aqueous reaction HF + H14Si9 (SMILES [SiH2]1[SiH]2[SiH2][SiH]3[SiH2][SiH]1[SiH2][SiH]3[SiH2]2) → H15FSi9 (SMILES F[SiH]1[SiH2][SiH]2[SiH2][SiH2][SiH2][SiH]([SiH2]1)[SiH2]2), undissociated solutes at 1 mol L⁻¹ in pure water, no explicit solvent molecules | ωB97M-V/SMD//B3LYP-D4 (remark: checked against only a few measurements; the continuum hydrates HF too weakly) | ΔrG(25 °C) -72.1 kJ mol⁻¹ | electronic reaction energy -100.7 kJ mol⁻¹